DFT results

DFT-r2SCAN run on HfZrPd2Cu2Al2 in P-4m2, Si substituting for Al (site 1 of 2), 1 in 8 finished: lattice constant a = 4.450 Å, lattice constant c = 6.299 Å, mean distance from the doped site to its 8 nearest neighbours = 2.707 Å, change in volume per atom = -0.480 %
DFT-r2SCAN run on Ga2Al in P4/mmm, Ge substituting for Ga, 1 in 36 finished: lattice constant a = 2.893 Å, lattice constant c = 6.340 Å, mean distance from the doped site to its 9 nearest neighbours = 2.809 Å, change in volume per atom = -0.009 %
DFT-r2SCAN run on Fe₅BrO₈ in Pmm2, #25, far configuration (remark: doubtful: the run may have ended in a false, metastable or unconverged electronic or spin state) finished: lattice constant a = 5.772 Å, lattice constant b = 6.132 Å, lattice constant c = 8.671 Å, shortest distance between the two Br atoms = 4.853 Å
DFT-HSE06 run on HfNH in F-43m, #216 finished: lattice constant a = 4.931 Å
DFT-HSE06 run on chalcopyrite CuAlSe2 in I-42d, Ni substituting for Cu, 25% Ni finished: lattice constant a = 5.667 Å, lattice constant c = 10.92 Å, mean distance from the doped site to its 4 nearest neighbours = 2.439 Å, change in volume per atom = -0.038 %
DFT-r2SCAN run on La₂Pd₃AuSb₄ in C222, #21, Pb_{Sb} center (site 2 of 3), 1-in-12 replacement finished: lattice constant a = 6.652 Å, lattice constant b = 6.648 Å, lattice constant c = 10.64 Å, mean distance from the doped site to its 4 nearest neighbours = 2.778 Å, change in volume per atom = 0.332 %
DFT-PBEsol run on Nb in Im-3m, Gd substituting for Nb, 1 in 32 finished: lattice constant a = 3.286 Å, mean distance from the doped site to its 8 nearest neighbours = 2.923 Å, change in volume per atom = 1.237 %
DFT-PBEsol run on Ag₉Al₂Sn in P4/mmm, #123, Ni_{Al} center, 1-in-4 replacement finished: lattice constant a = 4.121 Å, lattice constant c = 11.78 Å, mean distance from the doped site to its 12 nearest neighbours = 2.817 Å, change in volume per atom = -1.230 %
DFT-r2SCAN run on Hf₄ZrC₄N in R3m, #160 finished: lattice constant a = 3.279 Å, lattice constant c = 40.08 Å
DFT-r2SCAN run on dititanium carbide in R-3m, #166, F_{C} center, 1-in-12 replacement finished: lattice constant a = 3.077 Å, lattice constant c = 14.46 Å, mean distance from the doped site to its 6 nearest neighbours = 2.223 Å, change in volume per atom = -0.162 %
DFT-PBEsol run on Ca2AgAl7 in C222, Sn substituting for Al (site 4 of 5), 1 in 21 finished: lattice constant a = 6.034 Å, lattice constant b = 6.029 Å, lattice constant c = 11.38 Å, mean distance from the doped site to its 5 nearest neighbours = 2.756 Å, change in volume per atom = 1.596 %
DFT-PBEsol run on 3R-LaCuO₂ finished: lattice constant a = 3.819 Å, lattice constant c = 16.81 Å, density = 5.502 g/cm³, mean distance to the nearest neighbour = 1.952 Å, mean distance from O to its nearest neighbour = 1.795 Å [experiment: a = 3.833, c = 17.092 Å (delafossite)]
DFT-r2SCAN run on platinum ditelluride in P-3m1, #164, Sb_{Pt} center, 1-in-9 replacement finished: lattice constant a = 4.047 Å, lattice constant c = 5.729 Å, mean distance from the doped site to its 6 nearest neighbours = 2.921 Å, change in volume per atom = 3.577 %
DFT-r2SCAN run on BaLaF5 in C2/c, K substituting for Ba, 1 in 6 finished: lattice constant a = 4.527 Å, lattice constant b = 16.80 Å, lattice constant c = 6.110 Å, mean distance from the doped site to its 8 nearest neighbours = 2.794 Å, change in volume per atom = 0.298 %
DFT-r2SCAN run on Sn₃Se₄, 2D sheet finished: lattice constant a = 4.045 Å, height between the outermost atoms = 10.26 Å
DFT-r2SCAN run on Ni3ZnC in Pm-3m, Ge substituting for C, 1 in 8 finished: lattice constant a = 3.782 Å, mean distance from the doped site to its 6 nearest neighbours = 2.267 Å, change in volume per atom = 3.406 %
DFT-r2SCAN run on Cd2GeAs4 in Pnma, V substituting for Cd, 1 in 8 finished: lattice constant a = 7.118 Å, lattice constant b = 7.474 Å, lattice constant c = 12.72 Å, mean distance from the doped site to its 4 nearest neighbours = 2.615 Å, change in volume per atom = -2.592 %
DFT-PBEsol run on YbNiSb half-Heusler, Co_{Ni} center, 1-in-8 replacement finished: lattice constant a = 6.260 Å, mean distance from the doped site to its 8 nearest neighbours = 2.705 Å, change in volume per atom = -0.050 %
DFT-r2SCAN run on TiCr2 in Fd-3m, Cd substituting for Cr, 1 in 16 finished: lattice constant a = 6.877 Å, mean distance from the doped site to its 6 nearest neighbours = 2.574 Å, change in volume per atom = 2.981 %
DFT-r2SCAN run on MgFeF₄ in C2/c, #15, Cl_{F} center (next to 1 Fe and 2 Mg), 1-in-16 replacement finished: lattice constant a = 6.855 Å, lattice constant b = 11.03 Å, lattice constant c = 4.998 Å, mean distance from the doped site to its 3 nearest neighbours = 2.403 Å, change in volume per atom = 4.930 %
DFT-PBEsol run on fergusonite lanthanum niobate in C2/c, #15, Na_{La} center, 1-in-4 replacement finished: lattice constant a = 7.267 Å, lattice constant b = 11.32 Å, lattice constant c = 5.122 Å, mean distance from the doped site to its 8 nearest neighbours = 2.544 Å, change in volume per atom = -0.555 %
DFT-r2SCAN run on TiPt6Ga in P4/mmm finished: lattice constant a = 3.916 Å, lattice constant c = 7.821 Å
DFT-HSE06 run on magnesium orthosilicate in Cmc2₁, #36, Bi_{Mg} center (4-fold site), 1-in-20 replacement finished: lattice constant a = 2.843 Å, lattice constant b = 9.514 Å, lattice constant c = 9.347 Å, mean distance from the doped site to its 4 nearest neighbours = 2.356 Å, change in volume per atom = 4.482 %
DFT-r2SCAN run on NiCu₂Al₂ in R3m, #160, Ga_{Al} center (next to 6 Al and 6 Cu), 1-in-14 replacement finished: lattice constant a = 2.681 Å, lattice constant c = 30.29 Å, mean distance from the doped site to its 12 nearest neighbours = 2.639 Å, change in volume per atom = 0.000 %